Sn2Rb2Ge2O7 [P-3m1] was studied in r2SCAN shifted to the HSE06 gap, where its n_o(589 nm) equals 2.00 and its c-axis refractive index at 589 nm equals 1.87.